First-principles data

* OsSi (space group Pm-3m), free-standing 1.78 nm thick (111) film, 21 atomic layers, both faces Si-terminated, 300 K, current along [10-1], by projection on atomic spheres: r²SCAN layer-resolved ballistic conductance fraction (layer 1 from the top, Si plane) 2.1 %, layer-resolved ballistic conductance fraction (layer 2 from the top, Os plane) 12.3 %, layer-resolved ballistic conductance fraction (layer 3 from the top, Si plane) 2.0 %, layer-resolved ballistic conductance fraction (layer 4 from the top, Os plane) 7.9 %, layer-resolved ballistic conductance fraction (layer 5 from the top, Si plane) 1.6 %, layer-resolved ballistic conductance fraction (layer 6 from the top, Os plane) 6.4 %
* NbAs (niobium arsenide) (space group No. 109), free-standing [100] NW (diameter 1.65 nm), 42 atoms per repeat, as Nb21As21, 300 K, current along the wire, by projection on atomic spheres: r²SCAN (remark: partly reconstructed from the ideal cut; magnetic here, unlike the bulk, perhaps spuriously; its moments gain little, and may vanish with more k-points) ballistic conductance projected onto the under-coordinated atoms, normalised to the total 62.0 %
* Os-Al compound Os2Al3 (space group No. 139), free-standing (001) slab, 1.42 nm thick,, 10 atomic layers, both faces Al-terminated and cut 1.26 Å above the next Os layer, 300 K, current along [010], by projection on atomic spheres: r²SCAN layer-resolved ballistic conductance fraction (layer 1 from the top, Al plane) 1.7 %, layer-resolved ballistic conductance fraction (layer 2 from the top, Os plane) 26.0 %, layer-resolved ballistic conductance fraction (layer 3 from the top, Al plane) 0.8 %, layer-resolved ballistic conductance fraction (layer 4 from the top, Os plane) 19.9 %, layer-resolved ballistic conductance fraction (layer 5 from the top, Al plane) 1.6 %